Relaxed structures from a DFT study of these cases:
- an O vacancy with added S near the interface of amorphous HfO2 on amorphous SiO2
- an O vacancy near the interface of amorphous HfO2 on amorphous SiO2

They can include metastable forms and reference structures, such as a clean host or a free molecule. Learned potentials proposed many of the starting structures, and made any amorphous part.

A periodic cell (Hf40O149SSi35, charge +3, net moment 1 μB), relaxed in r2SCAN:
225
Lattice="11 0 0 0 11 0 0 0 24.3671" pbc="T T T"
O 7.02 3.686 0.111
Hf 8.049 7.37 0.104
Si 7.987 2.372 0.191
Hf 3.293 10.757 0.227
O 0.812 8.695 0.53
O 1.216 3.294 0.612
Hf 4.358 7.619 0.883
O 7.025 1.251 0.957
O 9.307 2.81 1.086
Hf 10.593 4.632 1.111
O 1.605 0.271 1.288
O 6.269 8.02 1.253
Hf 10.804 10.33 1.282
O 8.738 5.814 1.435
O 9.055 8.718 1.396
Hf 7.258 10.068 1.469
O 3.977 0.875 1.884
O 3.375 9.259 1.914
O 9.051 0.138 1.988
Hf 2.243 2.099 2.06
O 0.647 5.885 2.3
O 4.169 3.377 2.486
O 3.449 6.707 2.461
Hf 5.664 1.959 2.631
O 5.822 10.779 2.938
O 0.21 1.532 2.963
O 7.386 3.008 2.978
O 0.228 9.149 2.984
Hf 9.241 1.88 3.079
Hf 7.904 4.972 3.114
O 9.82 4.135 3.235
Hf 1.68 7.687 3.196
O 7.561 9.156 3.305
Hf 9.356 8.308 3.399
O 1.623 3.517 3.539
Hf 3.744 10.458 3.507
Hf 4.004 5.089 3.612
O 5.98 5.5 3.586
O 2.549 0.991 3.923
Hf 0.366 5.058 4.272
O 8.35 6.657 4.261
O 8.174 0.595 4.375
O 10.943 7.151 4.416
O 2.795 8.759 4.507
O 5.372 1.709 4.583
O 2.21 5.987 4.612
Hf 6.681 10.131 4.829
Hf 1.075 1.897 4.947
O 9.984 2.286 5.17
O 3.899 3.906 5.306
O 9.259 9.098 5.329
O 4.682 10.248 5.293
O 7.619 4.424 5.437
O 6.152 8.215 5.43
O 4.512 6.315 5.546
Hf 6.583 6.245 5.595
O 0.278 0.116 5.67
O 1.296 3.854 5.79
O 10.208 5.297 5.991
Hf 9.2 0.332 6.083
Hf 4.171 8.391 6.135
Hf 4.439 2.213 6.237
Hf 9.871 7.328 6.211
Hf 9.08 3.619 6.499
O 2.447 1.609 6.569
Hf 2.861 5.228 6.562
O 7.261 10.676 6.722
O 8.065 6.808 7.001
O 0.49 8.077 7.135
O 8.416 1.836 7.19
Hf 0.845 10.116 7.26
O 2.771 9.641 7.443
O 4.851 0.508 7.543
O 3.288 7.012 7.503
O 5.885 2.781 7.578
O 0.143 3.123 7.796
O 9.826 10.312 7.78
O 3.445 3.703 7.896
O 1.299 5.561 7.935
O 5.131 8.752 7.939
O 5.851 5.749 8.054
Hf 6.831 0.978 8.265
Hf 1.894 2.253 8.449
O 8.899 4.276 8.406
O 0.893 0.516 8.724
Hf 1.734 7.432 8.738
Hf 7.817 6.008 8.855
Hf 4.045 10.214 9.03
Hf 10.878 4.653 9.149
Hf 5.132 3.973 9.223
O 9.824 6.521 9.223
Hf 4.966 7.304 9.34
O 3.489 1.239 9.36
O 0.491 8.962 9.612
O 6.14 10.434 9.621
O 8.454 1.1 9.657
O 3.229 8.409 9.729
Hf 10.091 10.791 9.765
O 3.862 5.735 9.932
O 7.007 7.518 9.869
O 6.01 2.175 10.048
O 6.923 4.569 10.099
O 1.423 3.516 10.18
O 1.113 6.266 10.432
Hf 8.005 2.885 10.605
O 9.082 9.206 10.672
O 9.899 3.651 10.779
Hf 10.502 7.705 10.829
O 4.01 3.589 10.97
Hf 7.069 9.344 11.039
O 10.811 0.862 11.18
O 3.857 10.554 11.218
O 5.17 8.324 11.279
Hf 4.249 1.636 11.373
Hf 2.62 5.036 11.429
Hf 0.33 2.594 11.852
S 8.79 6.001 12.029
Si 4.172 9.273 12.171
O 7.402 10.887 12.176
O 2.394 1.901 12.279
O 7.883 2.437 12.464
O 0.248 7.855 12.599
O 5.462 1.552 12.871
O 0.939 4.383 12.917
O 3.467 5.845 12.995
O 2.933 8.652 12.989
Si 7.029 1.18 13.07
O 7.285 8.231 13.113
O 5.207 9.778 13.347
O 0.346 1.905 13.721
Si 1.879 1.435 13.806
Si 8.329 7.15 13.765
O 2.059 10.863 13.913
O 9.548 4.339 14.235
Si 0.097 7.65 14.191
Si 6.071 8.717 14.202
O 5.265 7.345 14.345
Si 0.198 4.607 14.401
Si 4.293 6.023 14.379
Si 2.38 9.371 14.361
O 9.519 7.931 14.49
O 7.395 0.919 14.608
O 5.101 4.631 14.611
O 7.65 6.09 14.748
O 0.445 6.174 14.682
O 2.811 2.195 14.849
O 1.044 8.695 14.935
Si 8.394 4.76 15.355
O 6.94 9.418 15.364
O 3.479 9.337 15.54
O 0.631 3.84 15.74
O 3.434 6.275 15.739
O 7.205 3.763 15.816
Si 7.604 10.882 15.813
Si 5.58 3.909 16
O 4.91 2.459 16.278
O 9.155 10.921 16.285
Si 3.356 2.02 16.367
O 9.279 5.194 16.61
O 3.041 0.525 16.861
O 0.248 1.452 16.854
Si 3.359 9.965 17.04
O 6.788 0.332 17.117
Si 0.832 2.968 17.095
O 5.037 4.832 17.23
Si 4.165 6.211 17.203
O 2.439 2.956 17.32
O 5.272 7.377 17.417
Si 9.955 0.686 17.486
O 4.737 9.884 17.792
O 2.348 9.077 17.927
Si 8.932 5.701 18.103
O 7.581 6.528 18.081
O 9.111 1.856 18.269
O 3.058 6.491 18.346
Si 6.155 10.391 18.252
O 0.115 3.519 18.448
Si 6.435 7.525 18.54
O 7.018 9.041 18.52
O 10.149 6.636 18.557
O 10.32 10.599 18.63
O 8.702 4.394 19.012
Si 2.587 7.903 19.032
Si 9.683 3.121 19.126
O 5.967 0.246 19.584
O 1.208 7.664 19.773
Si 10.673 7.284 19.925
O 5.921 7.122 20.031
Si 9.879 10.235 20.148
O 3.657 8.388 20.168
O 9.866 8.632 20.321
O 8.412 10.789 20.525
O 9.72 2.812 20.735
Si 7.009 0.544 20.755
O 7.204 2.134 20.837
O 10.489 6.172 21.101
Si 4.741 7.566 21.052
O 10.944 10.937 21.157
Si 8.386 2.855 21.661
O 3.965 6.297 21.695
O 6.314 0.038 22.121
O 7.87 4.33 22.07
O 5.421 8.515 22.217
Si 0.443 0.361 22.614
O 1.006 1.897 22.635
Si 10.703 6.575 22.647
O 1.078 7.493 22.6
O 5.22 4.228 22.668
O 2.612 4.139 22.811
Si 3.905 5.163 22.861
Si 6.121 9.738 23.017
O 1.743 10.303 22.964
O 8.543 2.029 23.073
Si 6.702 4.626 23.162
O 9.477 7.451 23.174
Si 1.984 2.836 23.536
Si 1.615 8.678 23.513
O 6.777 6.163 23.578
O 10.822 5.323 23.683
O 10.439 0.03 23.813
O 3.205 8.638 23.85
O 7.502 9.341 23.788
O 3.09 1.821 24.175
O 3.967 5.946 24.277
O 5.257 10.213 24.343

A periodic cell (Hf40O149SSi35, charge +2, net moment 2 μB), relaxed in r2SCAN:
225
Lattice="11 0 0 0 11 0 0 0 24.3671" pbc="T T T"
O 7.029 3.683 0.108
Hf 8.054 7.358 0.118
Si 7.989 2.363 0.198
Hf 3.305 10.751 0.224
O 0.808 8.69 0.515
O 1.229 3.275 0.61
O 7.026 1.241 0.948
Hf 4.356 7.6 0.898
O 9.316 2.8 1.08
Hf 10.599 4.618 1.118
O 6.27 8.005 1.25
O 1.617 0.257 1.278
Hf 10.815 10.324 1.294
O 8.748 5.8 1.432
O 9.06 8.708 1.393
Hf 7.272 10.07 1.471
O 3.978 0.863 1.883
O 3.388 9.239 1.902
O 9.056 0.136 1.971
Hf 2.242 2.084 2.079
O 0.656 5.857 2.306
O 4.164 3.35 2.504
O 3.453 6.684 2.473
Hf 5.666 1.938 2.668
O 5.835 10.777 2.921
O 0.221 1.498 2.954
O 7.393 2.986 2.969
O 0.236 9.121 2.974
Hf 9.262 1.871 3.085
Hf 7.905 4.949 3.12
O 9.829 4.119 3.225
Hf 1.682 7.656 3.215
O 7.578 9.158 3.304
Hf 9.361 8.284 3.4
O 1.617 3.487 3.546
Hf 3.738 10.434 3.498
Hf 4.005 5.057 3.64
O 5.981 5.476 3.578
O 2.554 0.972 3.928
O 8.346 6.646 4.239
Hf 0.372 5.026 4.29
O 8.203 0.588 4.363
O 10.95 7.124 4.419
O 2.78 8.743 4.504
O 5.391 1.687 4.616
O 2.211 5.963 4.623
Hf 6.687 10.129 4.828
Hf 1.105 1.891 4.976
O 10.015 2.297 5.168
O 4.694 10.2 5.236
O 3.892 3.885 5.325
O 9.297 9.07 5.316
O 7.649 4.42 5.399
O 6.178 8.2 5.418
O 4.526 6.301 5.546
Hf 6.596 6.24 5.584
O 0.293 0.103 5.657
O 1.299 3.847 5.84
O 10.214 5.293 5.999
Hf 9.213 0.316 6.082
Hf 4.192 8.386 6.132
Hf 9.896 7.325 6.227
Hf 4.478 2.179 6.312
Hf 9.082 3.609 6.506
O 2.451 1.603 6.598
Hf 2.868 5.216 6.579
O 7.318 10.648 6.692
O 8.076 6.794 6.993
O 0.521 8.064 7.145
O 8.427 1.825 7.173
Hf 0.861 10.109 7.25
O 2.797 9.682 7.41
O 4.913 0.555 7.539
O 3.28 7.023 7.484
O 5.947 2.876 7.564
O 0.12 3.149 7.79
O 9.83 10.265 7.765
O 3.453 3.694 7.917
O 5.148 8.747 7.912
O 1.313 5.559 7.963
O 5.844 5.771 8.07
Hf 6.794 0.974 8.213
O 8.886 4.284 8.406
Hf 1.897 2.252 8.478
O 0.834 0.537 8.676
Hf 1.766 7.441 8.763
Hf 7.804 6.014 8.852
Hf 4.081 10.325 8.959
Hf 10.867 4.673 9.149
Hf 5.143 3.989 9.211
O 9.814 6.536 9.221
Hf 4.962 7.352 9.342
O 3.345 1.266 9.48
O 8.452 1.101 9.647
O 0.505 8.967 9.61
O 6.161 10.431 9.594
O 3.254 8.475 9.701
Hf 10.08 10.816 9.735
O 3.82 5.79 9.921
O 7.016 7.534 9.87
O 5.982 2.179 10.033
O 6.923 4.58 10.111
O 1.4 3.547 10.196
O 1.1 6.288 10.446
Hf 7.98 2.873 10.587
O 9.087 9.23 10.667
O 9.872 3.658 10.777
Hf 10.498 7.728 10.816
O 4.011 3.634 10.976
Hf 7.072 9.361 11.017
O 10.837 0.873 11.157
O 3.92 10.58 11.218
O 5.186 8.326 11.301
Hf 4.202 1.668 11.382
Hf 2.614 5.059 11.416
Hf 0.301 2.611 11.847
S 8.781 6.019 12.023
Si 4.19 9.299 12.167
O 7.377 10.887 12.184
O 2.369 1.931 12.311
O 7.872 2.432 12.453
O 0.237 7.863 12.598
O 5.443 1.57 12.879
O 0.924 4.392 12.925
O 3.45 5.869 13
O 2.929 8.692 12.972
Si 7.003 1.188 13.066
O 7.283 8.237 13.123
O 5.198 9.787 13.377
O 0.307 1.925 13.729
Si 1.839 1.453 13.819
Si 8.328 7.156 13.765
O 2.007 10.879 13.929
O 9.537 4.327 14.246
Si 0.089 7.652 14.186
Si 6.072 8.722 14.206
Si 2.367 9.388 14.348
Si 0.185 4.607 14.403
Si 4.281 6.037 14.376
O 5.263 7.35 14.363
O 9.514 7.939 14.496
O 7.385 0.926 14.607
O 5.084 4.639 14.61
O 0.421 6.175 14.688
O 7.652 6.095 14.752
O 2.773 2.195 14.875
O 1.048 8.685 14.931
Si 8.385 4.758 15.354
O 6.94 9.42 15.374
O 3.461 9.362 15.534
O 3.424 6.283 15.742
O 7.189 3.765 15.813
O 0.627 3.855 15.752
Si 7.6 10.889 15.807
Si 5.566 3.912 15.993
O 4.893 2.463 16.278
O 9.152 10.93 16.283
Si 3.339 2.025 16.382
O 9.266 5.181 16.619
O 3.033 0.534 16.894
O 0.243 1.462 16.859
Si 3.353 9.97 17.039
O 6.791 0.335 17.121
Si 0.824 2.98 17.101
O 5.027 4.833 17.229
Si 4.157 6.212 17.201
O 2.43 2.965 17.34
O 5.264 7.377 17.421
Si 9.951 0.692 17.485
O 4.738 9.883 17.779
O 2.35 9.076 17.93
Si 8.924 5.696 18.108
O 7.575 6.527 18.08
Si 6.152 10.39 18.248
O 9.105 1.859 18.27
O 3.052 6.487 18.348
O 0.104 3.526 18.455
Si 6.428 7.523 18.541
O 7.011 9.039 18.523
O 10.141 6.629 18.562
O 10.321 10.603 18.627
O 8.69 4.393 19.022
Si 2.585 7.9 19.034
Si 9.674 3.122 19.132
O 5.963 0.242 19.582
O 1.203 7.661 19.768
Si 10.669 7.277 19.929
O 5.916 7.112 20.029
Si 9.88 10.233 20.145
O 3.655 8.38 20.171
O 9.864 8.63 20.314
O 8.411 10.786 20.512
O 9.716 2.805 20.737
Si 7.008 0.537 20.753
O 7.203 2.126 20.835
O 10.489 6.167 21.104
Si 4.74 7.557 21.056
O 10.942 10.931 21.157
Si 8.383 2.846 21.666
O 3.965 6.285 21.695
O 6.32 0.024 22.116
O 7.869 4.323 22.065
O 5.426 8.51 22.208
Si 0.45 0.348 22.618
O 1.01 1.886 22.63
O 1.081 7.487 22.593
O 5.225 4.221 22.665
Si 10.707 6.567 22.655
O 2.618 4.122 22.804
Si 3.906 5.15 22.864
Si 6.128 9.726 23.018
O 1.752 10.291 22.951
O 8.541 2.019 23.073
Si 6.706 4.622 23.164
O 9.476 7.437 23.174
Si 1.993 2.817 23.536
Si 1.622 8.669 23.51
O 6.779 6.16 23.572
O 10.834 5.314 23.684
O 10.448 0.018 23.815
O 3.211 8.621 23.846
O 7.509 9.328 23.784
O 3.107 1.799 24.146
O 3.964 5.93 24.277
O 5.265 10.207 24.336

A periodic cell (Hf40O149SSi35, charge +2), relaxed in r2SCAN:
225
Lattice="11 0 0 0 11 0 0 0 24.3671" pbc="T T T"
O 7.037 3.689 0.129
Hf 8.066 7.36 0.13
Si 7.994 2.368 0.226
Hf 3.294 10.751 0.255
O 0.818 8.673 0.531
O 1.221 3.262 0.582
Hf 4.367 7.61 0.899
O 7.026 1.248 0.974
O 9.325 2.804 1.1
Hf 10.649 4.629 1.157
O 1.592 0.264 1.315
O 6.283 8.014 1.257
Hf 10.803 10.302 1.286
O 8.758 5.793 1.418
O 9.068 8.709 1.415
Hf 7.279 10.075 1.482
O 3.973 0.873 1.9
O 3.388 9.255 1.914
O 9.072 0.153 1.984
Hf 2.237 2.115 2.087
O 0.653 5.933 2.31
O 4.211 3.356 2.487
O 3.476 6.699 2.468
Hf 5.686 1.941 2.676
O 5.835 10.774 2.927
O 0.232 1.546 3.034
O 7.407 3 2.991
O 0.235 9.143 2.991
Hf 9.276 1.898 3.101
Hf 7.932 4.968 3.101
O 9.849 4.15 3.242
Hf 1.683 7.672 3.2
O 7.593 9.179 3.314
O 1.63 3.571 3.392
Hf 9.377 8.309 3.451
Hf 3.721 10.468 3.517
Hf 4.022 5.059 3.613
O 6.005 5.458 3.578
O 2.601 1.059 4.005
O 8.346 6.65 4.234
Hf 0.413 5.048 4.33
O 8.21 0.618 4.378
O 10.96 7.157 4.47
O 2.79 8.767 4.5
O 5.421 1.667 4.633
O 2.234 6.022 4.596
Hf 6.692 10.139 4.829
Hf 1.111 2.028 4.987
O 9.984 2.366 5.224
O 4.697 10.204 5.238
O 3.905 3.87 5.302
O 6.183 8.2 5.401
O 9.273 9.103 5.368
O 7.658 4.42 5.484
O 4.546 6.281 5.52
Hf 6.625 6.228 5.593
O 0.261 0.228 5.756
O 1.315 3.904 5.807
O 10.209 5.341 6.045
Hf 9.19 0.415 6.104
Hf 4.209 8.361 6.076
Hf 4.429 2.158 6.271
Hf 9.923 7.37 6.291
Hf 2.842 5.2 6.508
Hf 9.121 3.678 6.581
O 2.379 1.597 6.701
O 7.309 10.695 6.695
O 8.089 6.805 7.006
O 0.493 8.288 7.128
O 8.402 1.901 7.248
Hf 0.852 10.311 7.382
O 4.832 0.55 7.511
O 3.361 7.006 7.484
O 2.712 9.624 7.505
O 5.861 2.873 7.552
O 1.275 5.74 7.845
O 5.132 8.821 7.842
O 9.807 10.465 7.899
O 0.147 3.209 8.015
O 3.407 3.781 7.958
O 5.924 5.803 8.069
Hf 6.711 0.991 8.17
Hf 1.906 2.375 8.522
O 9 4.343 8.554
Hf 1.824 7.635 8.62
O 0.833 0.667 8.93
Hf 7.86 6.063 8.891
Hf 4.041 10.358 8.98
Hf 10.992 4.882 9.092
O 9.908 6.749 9.057
Hf 5.182 4.021 9.209
Hf 5.042 7.427 9.255
O 3.358 1.301 9.502
O 8.199 0.932 9.636
O 0.594 9.15 9.604
O 6.062 10.456 9.574
O 3.317 8.483 9.722
Hf 10.017 0.074 9.769
O 7.084 7.679 9.754
O 4.004 5.82 9.934
O 5.988 2.207 10.076
O 6.971 4.531 10.062
O 1.333 3.771 10.348
O 1.208 6.444 10.326
Hf 8.046 2.808 10.575
Hf 10.59 7.864 10.716
O 9.191 9.396 10.724
O 10.074 1.947 10.767
Hf 7.114 9.447 10.928
O 3.973 3.652 10.952
O 5.268 8.362 11.245
O 9.632 4.503 11.321
Hf 2.732 5.215 11.323
O 3.919 10.599 11.254
Hf 4.216 1.697 11.366
S 8.847 5.951 11.636
Hf 0.318 2.88 12.008
Si 4.248 9.283 12.136
O 2.285 1.951 12.236
O 7.353 10.906 12.197
O 7.761 2.484 12.443
O 0.298 7.708 12.532
O 5.385 1.545 12.928
O 2.992 8.617 12.915
O 3.513 5.875 12.995
O 7.35 8.053 12.963
Si 6.956 1.203 13.079
O 0.934 4.415 13.146
O 5.271 9.699 13.362
O 0.266 1.702 13.598
Si 8.371 6.928 13.582
Si 1.84 1.373 13.74
O 2.177 10.831 13.812
Si 0.103 7.597 14.123
Si 6.202 8.62 14.105
O 9.609 4.204 14.34
O 9.497 7.773 14.335
Si 2.405 9.32 14.274
Si 4.346 6 14.373
O 5.374 7.277 14.375
O 7.663 5.873 14.535
O 7.417 0.928 14.597
Si 0.197 4.64 14.604
O 5.103 4.577 14.598
O 2.667 2.175 14.845
O 0.442 6.209 14.847
O 0.996 8.741 14.791
O 7.097 9.351 15.235
Si 8.383 4.647 15.347
O 3.443 9.223 15.497
O 3.473 6.246 15.728
Si 7.655 10.833 15.745
O 7.184 3.68 15.842
O 0.656 3.85 15.908
Si 5.555 3.832 15.978
O 4.869 2.378 16.195
Si 3.318 1.938 16.319
O 9.197 10.902 16.251
O 9.206 5.213 16.595
O 3.015 0.427 16.761
O 0.269 1.406 16.885
O 6.812 0.229 17.05
Si 3.354 9.876 16.983
Si 0.871 2.898 17.198
O 5.012 4.744 17.219
Si 4.169 6.144 17.204
O 2.48 2.842 17.373
Si 9.965 0.637 17.488
O 5.276 7.299 17.455
O 4.741 9.838 17.725
O 2.36 9.003 17.904
Si 8.927 5.654 18.12
O 7.576 6.473 18.158
Si 6.158 10.335 18.206
O 9.123 1.804 18.278
O 3.049 6.42 18.337
O 7.001 8.986 18.529
O 0.162 3.419 18.559
O 10.16 6.567 18.571
Si 6.426 7.471 18.586
O 10.315 10.536 18.622
O 8.726 4.324 18.998
Si 2.592 7.841 19.024
Si 9.692 3.051 19.168
O 5.985 0.229 19.515
O 1.211 7.617 19.763
Si 10.678 7.23 19.938
O 5.921 7.079 20.076
Si 9.877 10.184 20.147
O 3.664 8.339 20.151
O 9.865 8.581 20.312
O 8.407 10.744 20.504
Si 7 0.497 20.723
O 7.193 2.085 20.838
O 9.699 2.752 20.77
O 10.5 6.135 21.125
Si 4.729 7.533 21.08
O 10.941 10.892 21.15
Si 8.358 2.808 21.688
O 3.94 6.266 21.704
O 7.854 4.293 22.068
O 6.288 10.974 22.068
O 5.405 8.48 22.238
Si 0.448 0.328 22.61
O 1.01 1.864 22.607
O 1.08 7.491 22.592
O 5.228 4.218 22.685
Si 10.712 6.563 22.673
O 2.62 4.105 22.804
Si 3.901 5.137 22.881
Si 6.116 9.712 23.024
O 1.749 10.28 22.962
O 8.516 1.994 23.099
Si 6.71 4.619 23.179
O 9.479 7.443 23.174
Si 1.989 2.796 23.522
Si 1.626 8.662 23.52
O 6.796 6.159 23.575
O 10.85 5.327 23.716
O 10.443 0.001 23.805
O 7.505 9.334 23.788
O 3.211 8.618 23.858
O 3.1 1.78 24.139
O 3.967 5.93 24.287
O 5.255 10.214 24.333

A periodic cell (Hf40O149SSi35, charge +3, net moment 1 μB), relaxed in r2SCAN:
225
Lattice="11 0 0 0 11 0 0 0 24.3671" pbc="T T T"
O 7.023 3.684 0.141
Hf 8.049 7.369 0.102
Si 7.98 2.359 0.216
Hf 3.271 10.732 0.264
O 0.801 8.649 0.518
O 1.208 3.27 0.639
Hf 4.352 7.593 0.91
O 7.017 1.237 0.973
O 9.309 2.803 1.098
Hf 10.609 4.638 1.126
O 1.568 0.246 1.34
O 6.264 8.016 1.27
Hf 10.782 10.263 1.269
O 8.747 5.772 1.371
O 9.054 8.691 1.422
Hf 7.267 10.065 1.483
O 3.947 0.851 1.923
O 3.362 9.232 1.933
O 9.069 0.144 1.989
Hf 2.22 2.086 2.11
O 0.621 5.907 2.343
O 4.159 3.33 2.5
O 3.448 6.679 2.486
Hf 5.664 1.927 2.671
O 5.826 10.772 2.934
O 0.229 1.558 3.049
O 7.39 2.973 2.991
Hf 7.896 4.945 3.029
O 0.228 9.119 2.994
Hf 9.259 1.885 3.095
O 9.818 4.142 3.237
Hf 1.686 7.672 3.234
O 7.597 9.189 3.325
Hf 9.366 8.295 3.466
Hf 3.719 10.444 3.525
O 1.635 3.546 3.553
Hf 3.998 5.038 3.616
O 5.977 5.429 3.553
O 2.577 1.016 4.023
O 8.312 6.618 4.162
Hf 0.352 5.064 4.316
O 8.213 0.613 4.392
O 10.955 7.159 4.504
O 2.8 8.747 4.529
O 5.402 1.674 4.634
O 2.215 5.986 4.635
Hf 6.696 10.15 4.833
Hf 1.075 1.938 5.001
O 9.979 2.361 5.233
O 3.884 3.871 5.329
O 4.699 10.213 5.252
O 6.197 8.211 5.405
O 9.252 9.061 5.398
O 7.626 4.406 5.476
Hf 6.653 6.231 5.544
O 4.56 6.292 5.521
O 0.236 0.175 5.735
O 1.321 3.866 5.842
O 10.205 5.329 6.035
Hf 9.176 0.405 6.131
Hf 4.249 8.38 6.101
Hf 4.422 2.143 6.282
Hf 9.96 7.386 6.349
Hf 2.922 5.264 6.534
Hf 9.089 3.676 6.563
O 2.356 1.549 6.733
O 7.307 10.699 6.71
O 8.097 6.775 6.983
O 0.524 8.363 7.123
O 8.407 1.904 7.269
Hf 0.888 10.38 7.407
O 4.837 0.548 7.524
O 3.435 7.015 7.535
O 2.726 9.62 7.538
O 5.851 2.871 7.561
O 1.288 5.825 7.747
O 0.255 3.303 7.79
O 5.161 8.836 7.865
O 9.833 10.477 7.912
O 3.406 3.8 7.969
O 5.934 5.795 8.101
Hf 6.71 0.997 8.193
O 9.07 4.349 8.542
Hf 1.946 2.388 8.57
Hf 1.853 7.697 8.599
Hf 7.872 6.06 8.886
O 0.797 0.744 8.952
Hf 0.032 4.943 9.005
O 9.94 6.792 8.969
Hf 4.076 10.352 9.012
Hf 5.196 4.023 9.23
Hf 5.06 7.423 9.272
O 3.37 1.298 9.505
O 8.201 0.93 9.647
O 0.62 9.189 9.613
O 6.083 10.46 9.595
O 3.333 8.49 9.742
Hf 10.011 0.076 9.792
O 7.109 7.675 9.755
O 7.008 4.511 10.048
O 4.027 5.82 9.964
O 5.984 2.208 10.098
O 1.298 3.767 10.272
O 1.212 6.439 10.264
Hf 8.053 2.796 10.613
Hf 10.616 7.874 10.699
O 9.202 9.382 10.735
O 10.065 1.946 10.776
O 3.948 3.646 10.947
Hf 7.126 9.44 10.96
O 5.279 8.363 11.247
O 9.627 4.481 11.323
Hf 2.732 5.22 11.335
O 3.936 10.605 11.261
Hf 4.22 1.696 11.392
S 8.886 5.954 11.587
Hf 0.308 2.899 12.003
Si 4.261 9.283 12.144
O 2.273 1.965 12.221
O 7.374 10.923 12.2
O 7.756 2.495 12.477
O 0.337 7.689 12.5
O 5.388 1.543 12.944
O 7.35 8.062 12.946
O 2.999 8.626 12.911
O 3.529 5.888 12.983
Si 6.962 1.202 13.104
O 0.961 4.44 13.116
O 5.291 9.702 13.36
Si 8.372 6.924 13.538
O 0.261 1.733 13.591
Si 1.834 1.387 13.733
O 2.167 10.844 13.783
Si 0.118 7.597 14.095
Si 6.215 8.622 14.115
O 9.635 4.216 14.317
O 9.509 7.763 14.276
Si 2.399 9.337 14.263
Si 4.356 6.004 14.371
O 5.387 7.28 14.376
O 7.67 5.855 14.473
O 7.418 0.919 14.616
O 5.107 4.577 14.582
Si 0.221 4.652 14.59
O 2.677 2.179 14.831
O 0.468 6.22 14.831
O 0.983 8.761 14.76
O 7.119 9.344 15.238
Si 8.395 4.65 15.317
O 3.435 9.235 15.482
O 3.477 6.249 15.719
O 7.196 3.685 15.816
Si 7.679 10.823 15.761
O 0.673 3.858 15.892
Si 5.566 3.833 15.964
O 4.881 2.377 16.177
O 9.226 10.9 16.244
Si 3.329 1.943 16.31
O 9.201 5.242 16.563
O 3.016 0.434 16.751
O 0.285 1.417 16.877
Si 3.358 9.883 16.974
O 6.853 0.213 17.076
Si 0.885 2.909 17.19
O 5.019 4.745 17.202
Si 4.163 6.138 17.201
O 2.495 2.855 17.358
Si 9.984 0.644 17.485
O 5.257 7.3 17.471
O 4.757 9.847 17.691
O 2.373 9.003 17.895
Si 8.919 5.665 18.096
O 7.557 6.462 18.148
Si 6.163 10.325 18.216
O 9.139 1.81 18.27
O 3.032 6.407 18.325
O 10.142 6.593 18.549
O 0.173 3.431 18.55
Si 6.412 7.457 18.599
O 6.988 8.972 18.559
O 10.329 10.547 18.624
O 8.735 4.332 18.971
Si 2.589 7.833 19.01
Si 9.701 3.062 19.155
O 5.973 0.221 19.523
O 1.204 7.622 19.746
Si 10.669 7.243 19.917
O 5.914 7.053 20.09
O 3.66 8.321 20.144
Si 9.878 10.197 20.145
O 9.866 8.594 20.316
O 8.408 10.757 20.501
Si 6.995 0.502 20.721
O 7.184 2.091 20.834
O 9.693 2.77 20.762
O 10.489 6.139 21.101
Si 4.719 7.521 21.082
O 10.94 10.905 21.156
Si 8.351 2.814 21.677
O 3.927 6.265 21.729
O 7.843 4.295 22.078
O 6.289 10.981 22.074
O 5.389 8.483 22.239
Si 0.436 0.33 22.618
Si 10.71 6.559 22.645
O 1.076 7.49 22.572
O 0.991 1.869 22.653
O 5.211 4.207 22.698
O 2.604 4.101 22.84
Si 3.889 5.13 22.897
Si 6.095 9.718 23.02
O 1.742 10.281 22.978
O 8.508 1.998 23.092
Si 6.694 4.613 23.184
O 9.476 7.429 23.169
Si 1.617 8.651 23.511
Si 1.97 2.8 23.564
O 6.772 6.154 23.586
O 10.859 5.322 23.694
O 7.483 9.334 23.793
O 10.426 10.986 23.806
O 3.199 8.608 23.871
O 3.07 1.782 24.199
O 3.959 5.914 24.31
O 5.233 10.22 24.333
